DFT results

formula	space group	case	functional	mean density of states in a window of roughly ±0.2 eV centred on EF [states/eV per atom]
Ru2LaSiAs(100) slab	I4mm	8.4 Å film	hybrid DFT (HSE06)	0.303
VPt5Ni6	Immm	(001) surface, 11.3 Å film	hybrid DFT (HSE06)	0.772
Ru2HfGe(110) slab	Fm-3m	8.8 Å film	DFT-PBEsol	0.524
InPt2SrSb(100) slab	P2_1/m	9.4 Å film	HSE12s+SOC	0.404
Sc3Ru2Au	P4/mmm	(110) surface, 9.2 Å film	HISS	0.485
Zn2IrGe	P6_3/mmc	-	WC	0.200
Al3Ca2(100) slab	Fdd2	5.1 Å film	DFT (r2SCAN)	0.482
Zn5PtY6(010) slab	Cmmm	7.4 Å film	DFT (r2SCAN)	0.845